First-principles data

At the SevenNet-l3i5 (machine-learned potential) level, the (100) surface of MgPt₂Ni intermetallic in I4/mmm, No. 139 (5.9-Å-thick slab) shows a surface energy of 1.7 J/m2.

At the r2SCAN meta-GGA level, the (110) surface of ordered MoGe₀.₅Si₁.₅ in P4mm, No. 99 (4.6-Å-thick slab) shows a surface energy of 2.1 J/m2.